DFT results

PET-MAD-S 1.6 (machine-learned potential) run on ordered In0.2Ga0.2Al0.6As (R3m, no. 160) finished: shear modulus (VRH average) = 36.58 GPa, modulus of elasticity (Hill average) = 92.22 GPa, C11 = 118.7 GPa, C12 = 40.17 GPa, C13 = 31.84 GPa, C33 = 132.8 GPa
PBEsol run on Zn5S2Se3 (I-4m2) finished: frequency of the lowest Γ-point optical mode (negative values denote imaginary frequencies) = 54.70 1/cm, direction-averaged lattice contribution to the thermal conductivity at 300 K = 15.16 W/(m·K), phonon thermal conductivity κ_ph in the plane normal to c at 300 K = 16.96 W/(m·K), isotropic average of the lattice thermal conductivity tensor at 300 K in the absence of isotopic disorder = 15.80 W/(m·K)